First-principles data

At the r²SCAN+rVV10 level, La5C2I9 in P-1 shows a density of 5.43 g/cm^3, a ΔE vs. competing phases of -18 meV/atom and a cohesive energy E$_{c}$ of 4.64 eV/atom.
At the DFT (r2SCAN) level, HfTa$_{3}$Ga$_{2}$ in #42 shows a mean atomic volume of 17.3 Å³/atom.